Simulation summary

| crystal | symmetry | case | theory | remark | result |
|---|---|---|---|---|---|
| monoclinic W₂NbSSe₅ | Cm, #8 | - | rev-vdW-DF2 | - | cell volume per atom 20 Å^3/atom |
| WZ InP | - | In-site Na (Na_In), 1 in every 18 substituted | LDA | doubtful: the moment doesn't fit the electron count, so bands are partly filled on this k-mesh | net spin magnetisation per cell 0.751 μ_B; largest single-site spin moment (m_max) 0.156 μ_B |
| KGeVCl6 | P312 | - | HSE06 | - | magnetic moment 0.2 μB/atom |
| monoclinic Sb₆S₃Se₂Te₄ | Cm, #8 | - | rVV10 | - | cell volume per atom 30 Å^3/atom |
| monoclinic Co₂Sc₂Si | C2/m, #12 | neutral missing Sc atom (V_Sc), 35-site supercell, all Δμ = 0 relative to the elemental phases | MACE-MPA-0 (machine-learned potential) | - | E_form 3.1 eV |
| hexagonal Sn₂Ga₃AgCa₃ | P-62m, #189 | - | PBEsol | - | E_form -0.5 eV atom⁻¹ |
| Sr2Ir3CuGa4 | P-4m2 | neutral B interstitial, 30-atom cell, from the pure elements | r2SCAN | - | E_form 0.8 eV |
| monoclinic I | C2, #5 | substitutional Te impurity (Te_I) (site 3 of 4), 1 in every 24 substituted | HSE06+D3(BJ) | - | calculated HOMO-LUMO energy gap ΔEHL 0.776 eV; net spin magnetisation per cell 1 μ_B; largest single-site spin moment (m_max) 0.448 μ_B |